First-principles data

r2SCAN+rVV10 predicts that CsCuHfTe2Se (P2_1/m) has a 5p orbital population per Cs atom (occupied states) of 6.0, a centre of gravity of the occupied Cs 5p states with respect to the top of the valence band of -9.64 eV, a 3d orbital population per Cu atom (occupied states) of 9.8, a centre of gravity of the occupied Cu 3d states with respect to the top of the valence band of -2.77 eV, a 5d orbital population per Hf atom (occupied states) of 2.8 and a 5s orbital population per Te atom (occupied states) of 1.8.
r²SCAN predicts that Pd3Bi (Pmmn) has a 4d orbital population per Pd atom (occupied states) of 9.4, a centre of gravity of the occupied Pd 4d states with respect to the Fermi energy of -2.63 eV, a 6s orbital population per Bi atom (occupied states) of 1.7, a centre of gravity of the occupied Bi 6s states with respect to the Fermi energy of -11.22 eV, a 6p orbital population per Bi atom (occupied states) of 3.0 and a centre of gravity of the occupied Bi 6p states with respect to the Fermi energy of -4.23 eV.